r2SCAN+rVV10 gives GaSnY2 (Amm2) a computed band-gap energy of 0.00 eV. r2SCAN gives CdPd3O4 (Pm-3n) a computed band-gap energy of 0.00 eV. HSE06 predicts that HgInPSe (Pmn2_1) has a computed band-gap energy of 0.66 eV. r2SCANh gives Ag8Ga7O16Sb (P1) a computed band-gap energy of 1.92 eV. evGW0 predicts that Cl4Rb2Te (I4/mmm) has a computed band-gap energy of 4.87 eV. r2SCAN+rVV10 predicts that CuSbSe (Pnma) has a computed band-gap energy of 0.00 eV. HSE06 gives CdCu2Se4Si (I-42m) a computed band-gap energy of 1.53 eV. rev-vdW-DF2 gives ordered GaSe0.5S0.5 (P3m1) a computed band-gap energy of 0.91 eV. HSE06 gives pyrochlore Nd2O7Zr2 (remark: 4f levels left out) a computed band-gap energy of 5.11 eV. Measurements on Ag2CO3 (P21/m) find a band gap of 2.5 eV (monoclinic). HSE06 gives Ag2CO3 (P2_1/m) a computed band-gap energy of 1.90 eV. HSEsol predicts that As26Ga27N (P1) has a computed band-gap energy of 1.10 eV. HSE06 predicts that Ga2Mg2N4Sr (P4/m) has a computed band-gap energy of 2.88 eV.